First-principles data

| formula | symmetry | system | functional | result |
|---|---|---|---|---|
| ordered Ta₀.₅Nb₀.₅C | P4/mmm | - | AM05 | DOS near EF (about ±0.2 eV) 0.325 states/eV per atom; mean Fermi velocity ⟨vF⟩ 8.740 10⁵ m/s |
| NiAgIn | P3m1 | - | DFT (PBE) | DOS near EF (about ±0.2 eV) 0.484 states/eV per atom |
| PtAgRu4 | P4/mmm | - | r2SCAN meta-GGA | DOS near EF (about ±0.2 eV) 1.184 states/eV per atom; spin polarization near the Fermi level -10.82 %; largest single-site spin moment (m_max) 1.176 μB |
| Zr₂TiPtSi₄ | Pm | +2% equibiaxial strain in (100) | SCAN | DOS near EF (about ±0.2 eV) 0.498 states/eV per atom |